| formula | space group | theory | remark | mixing enthalpy with respect to I41/amd WO2 and I41/amd SiO2 [meV atom⁻¹] |
|---|---|---|---|---|
| orthorhombic WSi3O8 | C222 | rev-vdW-DF2 | doubtful: it includes the strain energy of another functional's geometry | 229.9 |